amorphous SiO2 surface with 4.1 OH nm⁻², etch step (*O)3Si(OH) + FNO(g) → (*O)3SiF + OH(NO)(g) (FNO replacing OH), at a site where one Si atom starts bonded to O at 1.59, O at 1.61, O at 1.64, O at 1.65 Å, 1.45 nm² cell / HSE06-D3(BJ)//r2SCAN+rVV10 (remark: r2SCAN+rVV10 missed its lab check on barriers; a lower path may exist; one patch of a glass that a learned potential made; one site of one small amorphous model; the saddle may be that of another motion; the surface is metastable, as it has a lower form) / energy barrier from the adsorbed state: 0.77 eV / TS energy relative to separated reactants: 0.37 eV / reverse activation barrier relative to the adsorbed products: 1.12 eV / effective barrier including desorption, defined as the largest rise from any state to a later state: 0.82 eV
AlCl3 on hydroxylated β-phase Ga2O3(010), 5.8 terminal and 5.8 bridging OH per nm², coverage 0.73 per nm², intact / r2SCAN+rVV10 (remark: at best metastable, as a reacted form is lower in r2SCAN+rVV10) / minimum Cl-Ga distance between adsorbate Cl and surface Ga: 2.34 Å / minimum Al-O distance between adsorbate Al and surface O: 1.88 Å / min. d(H···Cl), H-bond with surface O-H as the donor: 2.13 Å / largest Al-Cl bond length change, adsorbed minus free molecule: 0.277 Å
amorphous Ga-Zn oxide (Ga:Zn = 5:1), O atom (bonded to 2 Ga and 1 Zn; 3.81 Å from the defect) at interstitial H (charge -1; as a hydroxyl; nearest metals Ga at 2.6 Å, Zn at 2.7 Å, Ga at 3.1 Å, Ga at 3.2 Å and Ga at 3.3 Å) / DFT-r2SCAN (remark: not checked against measurements; a learned potential made the glass; metals trap two of the electrons, and in HSE06 such forms are almost never as stable as charge +1; includes a lasting rearrangement of the glass; without the cell's charged background, about 0.2 eV higher per unit of positive charge; with the core hole its sign may differ) / initial-state O 1s core-level binding energy shift relative to the O average in the defect-free film: -0.21 eV / O 1s BE shift (initial state only, same atom, defective minus pristine): -0.10 eV
gas-phase ion-pair formation e⁻ + Mg(OH)(OiPr) → Mg(OH)⁻ + OiPr⁺ (rearranged) + e⁻ / PBE0-D3(BJ)//ωB97X-D3(BJ) (remark: not checked against measurements) / 0 K thermochemical threshold energy: 8.38 eV
amorphous gallium-zinc oxide (1:5 Ga:Zn), O atom (bonded to 4 Zn; 3.39 Å from the defect) at interstitial H (charge +1; as a hydroxyl; nearest metals Zn at 2.4 Å, Zn at 2.6 Å, Zn at 2.6 Å, Zn at 2.6 Å and Zn at 2.7 Å) / DFT-r2SCAN (remark: such values missed their lab check; a learned potential made the glass) / ¹⁷O quadrupole coupling constant (C_Q): 3.78 MHz / quadrupolar asymmetry parameter η_Q: 0.38
O-substituted wurtzite Al0.83Sc0.17N (anion-site fraction 6.25%) with compensating cation vacancies (cation-site fraction 2.08%), stress-free, one quasi-random Al39Sc8N45O3 cell / HSE06 on r2SCAN+rVV10 geometries (remark: this method missed its lab check) / calculated E_g (counting any defect levels): 4.9 eV
a-Al2O3 with a surface OH coverage of 7.2 per nm², reaction [C2H3O2]* + MoOCl4 → Cl* + [C2H3O2]MoOCl3* at a full inhibitor layer of acetic acid (bound by AcOH + OH* → C2H3O2* + H2O; 5.4 per nm²), 1.11 nm² cell, gas at 10 Pa / transition-state theory on r2SCAN+rVV10 (remark: not checked against measurements; an unconfirmed saddle; one patch of a glass that a learned potential made; other bonds change too; the reference layer relaxed to a lower form; the slab has a lower form; with estimated vibrations) / E_a(from adsorbed state, 400 °C) in the Arrhenius rate law: 2.16 eV / log10 of the prefactor of the reaction from the adsorbed state in s⁻¹ at 400 °C: 13.2 / log10 of the rate constant from the adsorbed state in s⁻¹ at 400 °C: -3.0 / base-10 logarithm of the reverse rate coefficient in s⁻¹ at 400 °C: 7.4 / log10 of the forward turnover frequency in s⁻¹ at 400 °C, neglecting the reverse reaction: -9.1
C on Si's site near the interface of SiO2 on 4H-SiC(1-100), 5.5 Å into the 4H-SiC from interface 1, at a site bonded to 4 C / DFT-r2SCAN (remark: one site in one model; shallow levels aren't counted) / q (stable for all E_F in the 4H-SiC gap): 0.00 e
H2O on an initially clean (110) surface of RuAl, coverage 1.00 per nm², intact / r2SCAN+rVV10 / E_def(surface): 0.04 eV / E_def(adsorbate): 0.01 eV / adsorbate-surface interaction energy E_int at the adsorbed geometry: -0.71 eV / nonlocal dispersion component of E_ads: -0.12 eV / ΔZPE of adsorption: 0.08 eV / highest harmonic ν̃ of the adsorbate: 3827 cm⁻¹
substitutional N at the O site with added H near the interface between amorphous Al2O3 and bixbyite In2O3(001), 0.1 Å into the bixbyite In2O3 from interface 1 / DFT-HSE06 (remark: one site in one model; the passivant doesn't stay bonded at the defect; this method missed its lab check) / isotropic 14N hyperfine splitting constant of the atom bearing the most spin density, in the +1 charge state: 31.1 MHz
orthorhombic YNiGe3 (Cmmm), r2SCAN structure, axes a < c < b / DFT-r2SCAN / specific Sharvin conductance, (001) plane: 0.415 ×10¹⁵ S/m² / specific Sharvin conductance, (100) plane: 0.448 ×10¹⁵ S/m² / specific Sharvin conductance, (010) plane: 0.197 ×10¹⁵ S/m² / specific Sharvin conductance, (110) plane: 0.441 ×10¹⁵ S/m² / specific Sharvin conductance, (101) plane: 0.400 ×10¹⁵ S/m² / specific Sharvin conductance, (011) plane: 0.409 ×10¹⁵ S/m²
In-Ga-Zn oxide (amorphous, 2:1:2 metal atomic ratio), O atom (bonded to 3 In and 1 Zn; 2.61 Å from the defect) at an O vacancy holding one H (charge -1; as H on metal; the missing O was bonded to 3 In and 1 Ga; nearest metals Ga at 1.6 Å, In at 2.2 Å, In at 2.4 Å, In at 2.5 Å and Ga at 3.4 Å) / DFT-r2SCAN (remark: not checked against measurements; a learned potential made the glass; the structure isn't a minimum in HSE06; it may ionize in a larger cell; metals trap two of the electrons, and in HSE06 such forms are almost never as stable as charge +1; without the cell's charged background, about 0.2 eV higher per unit of positive charge; with the core hole its sign may differ) / initial-state O 1s core-level binding energy shift relative to the O average in the defect-free film: 0.63 eV / O 1s BE shift (initial state only, same atom, defective minus pristine): 0.13 eV
4H-SiC, silicon-site calcium (Ca_{Si}), on the quasi-cubic site of Si, net spin 2 μB at charge 0 and 1 μB at charge -1 / DD-r2SCAN (remark: the spin is unsure; such barriers missed their lab check, and real ones can be far lower) / nonradiative electron capture barrier in the Marcus approximation, charge state 0 before capture: 2.00 eV / hole capture barrier from Marcus theory (initial charge state -1): 0.42 eV
water-induced Si–O bond scission in aqueous Si(OH)3-OSiH3 (a molecular model of SiO2), no further explicit waters, etchant at 1 mol/L, associative path / r2SCAN-D4/SMD//B3LYP-D4 (remark: this method missed its lab check) / G(reactant complex) − G(separated reactants) at 25 °C: 5.9 kJ/mol / relative Gibbs energy of TS1 (Si-O formation, 25 °C, separated reactants taken as zero): 100.1 kJ/mol / ΔG(separated reactants → intermediate adduct) at 25 °C: 95.2 kJ/mol / Gibbs free energy ΔG at 25 °C of the second transition state, in which the Si–O bond breaks and H is transferred, referenced to infinitely separated reactants: 133.9 kJ/mol / ΔG of the product complex vs. separated reactants (25 °C): 26.7 kJ/mol
aqueous cleavage of the Sn-O bond of Sn(OH)3-OZn(OH)(H2O)2 (a cluster model of an oxide of In, Ga, Zn or Sn, such as IGZO or ITO) by H2O2 (keeping its O-O bond), 3 further explicit waters, etchant at 1 mol/L, a path on which the metal first binds the new group / ωB97M-V/SMD//B3LYP-D4 (remark: this method missed its lab check; another path, with a much lower barrier, may be taken instead; the metal has fewer neighbors than in many solids, so may react far more easily than its film; the metal may hold too few waters; ωB97M-V's barriers on metals are below measured ones; forms with a further bridge, which can be much lower, were left out) / free energy of activation ΔG_act (25 °C, max. rise from reactants or any prior minimum): 61.7 kJ/mol / common logarithm of the transition-state theory (TST) rate per bond per second in 1 molar etchant at 25 °C: 2.0
gaseous ZnI2, name: zinc diiodide / ωB97X-D3(BJ) / ZPE: 0.041 eV
β-Si3N4, silicon-site manganese (Mn_{Si}), charge -1, spin 2, about Cs symmetry, nucleus: Si with 4 N at 1.67 to 1.75 Å, 3.08 Å from the atom with the most spin, mean of 4 alike / r2SCAN on HSE06 geometries / site spin magnetisation (Voronoi-cell integration): 0.016 electrons
clean Si(100) p(2×2) with asymmetric dimers, etch step (*Si)2(*SiF)SiF → (*Si)2SiF2 + *Si (F moving from its neighbour; once the site has reacted with 1 F2), 1.18 nm² cell / r2SCAN+rVV10 / zero-point vibrational energy correction to the activation barrier: -0.04 eV / zero-point correction to the reaction energy: -0.02 eV
B-Ta2O5, titanium in an interstitial position (Ti_{i}) / DFT-r2SCAN (remark: this charge state isn't settled) / nearest-neighbour Ti–O distance, charge state +2: 1.97 Å / nearest-neighbour Ti–O distance, charge state +1: 1.98 Å / nearest-neighbour Ti–O distance, charge state 0: 2.00 Å
Nb_Zr defect in a free-standing 1T-ZrS2 monolayer / r2SCAN+rVV10 (remark: such values missed their lab check) / donor level (+/0) above E_v: 0.96 eV / donor level (+/0) below E_c: 0.57 eV / ε(+1/0) − E_vac: -5.84 eV / acceptor level (0/-) above E_v: 1.45 eV / acceptor level (0/-) below E_c: 0.09 eV / ε(0/-1) − E_vac: -5.35 eV
SiO2 on Si(001), Si dangling bond (backed by three Si, a model of the Pb1 centre) near the interface, 0.6 Å into the Si from interface 2, total charge 0, reaction: Si-H + HCl → Si-Cl + H2 / HISS (remark: one path at one site in one model; not checked against measurements) / reactant-state energy measured from the neutral passivated site and a gas-phase HCl molecule at infinite separation: 0.83 eV / saddle-point energy measured from the neutral passivated site and a gas-phase HCl molecule at infinite separation: 2.06 eV / energy of the final configuration relative to an isolated uncharged passivated centre and one HCl molecule in vacuum: 0.24 eV / asymptotic reaction energy (separated reactants to separated products): -0.18 eV
Co(CH2CHCH2)(CO)3* dissociation to Co(CH2CHCH)(CO)3* + H* on the CoSi(100) surface exposing both Co and Si / r2SCAN+rVV10//rev-vdW-DF2 (remark: this method puts whole depositions too far uphill; the energy of spin polarization is rev-vdW-DF2's; the slab's lower magnetic state isn't used) / energy change of the surface reaction, each species adsorbed on its own: -0.31 eV
first intermediate in the aqueous cleavage of the Si-O bond of Si(OSiH3)(OH)2-OSiH3 (a cluster model of SiO2) by HF with acetic acid, 3 further explicit waters, etchant at 1 mol/L, its parts already together, associative path; at this point: adduct / ωB97M-V/SMD//B3LYP-D4 / WBI of the Si–O bond to the leaving group: 0.51 / intrinsic atomic orbital (IAO) charge on the Si center: 1.90 e / q_IAO(leaving O): -1.00 e / Si-F Wiberg bond order (new bond): 0.49
Nb_4 cluster adsorbed on Cu(111), unreacted with the surface / r2SCAN+rVV10 (remark: this method missed its lab check) / energy of the heaped or upright form less the flat-lying form: 1.21 eV
gaseous WOF4(NHMe2), name: (dimethylamine)tetrafluorooxotungsten / ωB97M-V//ωB97X-D3(BJ) (remark: not checked against measurements) / vertical ionization potential: 11.12 eV / adiabatic ionization energy (cation is a weakly bound complex of fragments): 9.11 eV / vertical electron affinity EA_v: 1.28 eV / EA_adiab: 1.88 eV / vertical detachment energy of the anion: 2.54 eV
B-doped silica glass with B/Si = 4/15 (simulated as Si30B8O72), one Ar atom, at one cell's bottleneck, in a ring of 7 Si, 1 B and 8 O atoms, centred 1.94 Å from the nearest atom of the undisturbed glass, closest contact Ar to O 2.65 Å / r2SCAN+rVV10 (remark: not checked against measurements; the glass is a bond-switching model) / permeation barrier (highest point on the lowest-barrier path through the glass, relative to the free gas): 1.31 eV / diffusion energy barrier ΔE_diff (top of the easiest pathway through the glass, with the lowest-energy site as zero): 1.60 eV / ZPE correction to the permeation barrier: 0.03 eV
the gas-phase oxygen transfer RhCp + N2O → RhOCp + N2 / PW6B95-D3(BJ)//ωB97X-D3(BJ) (remark: the same calculation in ωB97M-V missed its lab check on activation energies) / Δ‡H at 298 K (triplet PES, referenced to separated reactants): -23.8 kJ/mol
cubic LiPd2Sn (Fm-3m), r2SCAN structure / PBEsol + Boltzmann transport with a constant mean free path (remark: the same calculation in r2SCAN missed its lab check; the lattice has imaginary phonons at 295 K in one or more functionals) / 295 K ordinary Hall coeff. (low field, − for electrons, + for holes): 0.051 ×10⁻¹⁰ m³/C
the reaction CCCHCHCC* → CHCHCC* + C2* on Mo(321) / optB88-vdW//rev-vdW-DF2 (remark: the same calculation in rev-vdW-DF2 missed its lab check) / activation energy (E_a) relative to the adsorbed reactant state: 0.95 eV
tetragonal HfSiO4 (I4_1/amd), hafnium-site titanium (Ti_{Hf}), in its lowest form at each charge / DD-r2SCAN (remark: not checked against measurements) / acceptor level (0/-) above E_v: 4.34 eV / pressure coefficient of ε(0/-1) − E_V: 39 meV/GPa / d(E_C − E_T)/dp, 0/-1 level: -15 meV/GPa
bilayer of GaSe-type In2SSe (Se-In-In-S from the bottom) on InSe midway between AbbA BccB and AbbA CaaC stacking, sites lettered from the bottom, anions in capitals, strained to a common lattice / optB86b-vdW (remark: not checked against measurements; sensitive to the choice of valence shells) / E − E(AbbA BccB): 18.63 meV per unit cell / vdW gap d_vdW (atomic plane to atomic plane): 3.163 Å
CH3O adsorbed on Ir(111), 1.03 nm² cell / rev-vdW-DF2 / average formation energy per adsorbate at a coverage of 1.0 nm⁻², relative to gas-phase CH4, H2O and H2: 1.13 eV / average formation energy per adsorbate at a coverage of 2.9 nm⁻², relative to gas-phase CH4, H2O and H2: 1.11 eV / average formation energy per adsorbate at a coverage of 4.8 nm⁻², relative to gas-phase CH4, H2O and H2: 1.12 eV / average formation energy per adsorbate at a coverage of 5.8 nm⁻², relative to gas-phase CH4, H2O and H2: 1.13 eV / average formation energy per adsorbate at a coverage of 6.8 nm⁻², relative to gas-phase CH4, H2O and H2: 1.12 eV / average formation energy per adsorbate at a coverage of 7.8 nm⁻², relative to gas-phase CH4, H2O and H2: 1.18 eV